* Cu3HfO12Ta3 [P2/c]: r2SCAN shear modulus 103 GPa, Young's modulus 267 GPa
* ordered GaTe0.5Se0.5 [R3m]: HSE06+D3 volume 26 Å³ per atom
* KNO2Zr2 [P63mc], (10-10) facet: r2SCAN surface energy 1.4 J/m²
* C1b MnNiSb, (110) facet: r2SCAN surface energy 1.3 J/m²
* InN4SbZn2 [I-4]: r2SCAN+rVV10 formation energy -0.1 eV per atom
* Hf4N2Zn [Cmcm]: r2SCAN shear modulus 120 GPa, Young's modulus 298 GPa
* B5O10TlZn [P21/c], (10-2) facet: r2SCAN surface energy 0.9 J/m²
* C3N6Tl2 [R-3c], (01-12) facet: r2SCAN surface energy 0.3 J/m²